When the (11-20) facet of rhombohedral LaK3Br6 (space group R-3, no. 148) (8.2 Å thick film) is calculated with PET-OMat-S (machine-learned potential), the surface formation energy is 0.1 J m-2.
We ran MACE-MPA-0 (machine-learned potential) on a neutral W-site vacancy (site 2 of 2) in trigonal W2NbTaS8 (space group P3m1, no. 156) (36-atom cell, μ_i = μ_i(pure element)) (remark: doubtful: it includes the strain energy of another functional's geometry) and found that its energy of formation is 4.8 eV.
When a (010) film of Fe2C (about 10 Å thick) is calculated with r2SCAN, the average DOS within approximately ±0.2 eV of the Fermi level is 0.535 states/eV per atom, the spin polarization P close to the Fermi level is -27.47 % and the maximum spin magnetic moment on a single atom is 3.055 Bohr magnetons.
When a neutral Sn-site vacancy in tetragonal SnMnNa2Se4 (space group I-4, no. 82) (32-atom cell, μ_i = μ_i(pure element)) is calculated with MACE-MPA-0 (machine-learned potential), the energy of formation is 2.8 eV.
When hexagonal RuZr6Te2 (space group P-62m, no. 189) is calculated with AM05, the V/N is 21 Å^3/atom.
We ran HSE06 on a neutral Cd-site vacancy in tetragonal Cd2RaP2 (space group I4/mmm, no. 139) (25-atom supercell) and found that its theoretical max. energy gap near E_F is 1.049 eV and its theoretical gap between the highest occupied and lowest unoccupied levels is 0.000 eV.
When trigonal Ga2Au2ScY (space group P-3m1, no. 164) is calculated with SevenNet-0 (machine-learned potential), the ΔE_f is -0.8 eV atom⁻¹.
When Cs2GeCl5I (space group I4mm) is calculated with r2SCAN, the bulk modulus B is 12 GPa.
We ran LDA on the (11-20) facet of hexagonal ZnCuHf (space group P-6m2, no. 187) (12.8 Å thick film) (remark: doubtful: it includes the strain energy of another functional's geometry) and found that its surface formation energy is 2.1 J m-2.
We ran HSE06 on a neutral In-on-Al antisite (site 2 of 3) in In3GaAl3P7 (space group Cm) (42-atom cell, from the pure elements) (remark: doubtful: it includes the strain energy of another functional's geometry) and found that its energy of formation is 0.7 eV.
When Ge on the Al site in orthorhombic AlYC (space group Cmcm, no. 63) (1 in every 12 substituted) is calculated with HSE06 (remark: doubtful), the substitution energy is 0.7 eV.
We ran r2SCAN+rVV10 on the (110) facet of tetragonal CoCrV4 (space group P4/mmm, no. 123) (6.1 Å thick film) (remark: doubtful) and found that its surface formation energy is 2.9 J m-2.